Within r2SCAN, B substituting for Si at the Σ9 (221)[1-10] symmetric tilt grain boundary in diamond-cubic Si (substituting for Si 1.6 Å from the boundary plane, charge 0, one solute atom per 1.33 nm²) (remark: not checked against measurements; its zero is rough, as the thin grains aren't like the bulk; a carrier is delocalized, so it depends on the cell's size) is found to have a segregation energy from substitutional solution in bulk silicon (negative when the solute is bound) of -0.16 eV.